[PBEsol] Ca4Mn5CuNi2As8 (space group No. 42): magnetization M = 0.8 μ_B/atom
[LDA] CoFCl (space group P21/m), sheet, 2 layers: magnetization M = 1.0 μ_B/atom
[MS1] Rh4Co5 (space group I4/mmm): magnetization M = 1.3 μ_B/atom
[PBEsol] Ti5CrRh4 (space group No. 123), (110) facet, slab thickness = 8.4 Å: magnetization M = 0.1 μ_B/atom
[LDA] NiC2N2S2 (space group No. 12): magnetization M = 0.3 μ_B/atom
[HSE06] MnRhAs (space group No. 186), (11-20) facet, slab thickness = 8.1 Å: magnetization M = 1.4 μ_B/atom
[PBEsol] MnPdTe4, (010)-oriented film, ~8 Å thick ({11-20} of the parent hexagonal lattice), outermost Mn replaced by Cd: magnetization M = 0.2 μ_B/atom
[HSE06] Co2NiAg (space group I4/mmm), (100) surface, 7.1 Å film: magnetization M = 1.2 μ_B/atom
[r²SCAN] ScTiCo2, (110) film, about 8 Å thick, with Y for the outermost Sc (remark: doubtful): magnetization M = 0.2 μ_B/atom
[BEEF-vdW] Fr2MoOCl5 (space group No. 107), (100) facet, slab thickness = 14.5 Å: magnetization M = 0.1 μ_B/atom
[PBEsol] CoPdNi4B2 (space group No. 6): magnetization M = 0.2 μ_B/atom
[PBEsol] FePt4Pd4 (space group No. 139), (100) facet, slab thickness = 8.2 Å: magnetization M = 0.6 μ_B/atom
[HSE06] NbCrTe5 (space group No. 11), (100) facet, slab thickness = 8.8 Å: magnetization M = 0.3 μ_B/atom
[HSEsol] RuInO4 (space group No. 13), (001) facet, slab thickness = 10.4 Å (remark: not the ground state): magnetization M = 0.3 μ_B/atom
[PBEsol] V2Ti2O7 (space group P-1), (010) surface, 10.0 Å film: magnetization M = 0.4 μ_B/atom
[r²SCAN] FeCoPtNi (space group No. 119), (100) facet, slab thickness = 5.5 Å: magnetization M = 1.6 μ_B/atom
[HSE06] CoPt3Ni2 (space group C2/m), (010) surface, 8.0 Å film: magnetization M = 0.9 μ_B/atom
[BEEF-vdW] Co4Pt4Ni5Rh (space group No. 6): magnetization M = 0.9 μ_B/atom
[r²SCAN] MnBiS2Br (space group No. 12), (100) facet, slab thickness = 18.7 Å (remark: not the ground state): magnetization M = 1.0 μ_B/atom
[HSE12s] Co2PdAl3 (space group No. 123), (110) facet, slab thickness = 7.9 Å (remark: doubtful: the cells may be in different spin or electronic states, so their differences needn't come from the stated change): magnetization M = 0.6 μ_B/atom
[HSE06] Sr2NiO3Cl, (100) film, about 8 Å thick: magnetization M = 0.1 μ_B/atom
[PBEsol] UNCl (space group No. 129), (100) facet, slab thickness = 3.8 Å: magnetization M = 0.7 μ_B/atom
[r²SCAN] Co2PtNi3 (space group No. 38), (010) facet, slab thickness = 7.7 Å: magnetization M = 1.1 μ_B/atom
[r²SCAN] PtNi5 (space group P4/mmm), (110) surface, 7.3 Å film: magnetization M = 0.7 μ_B/atom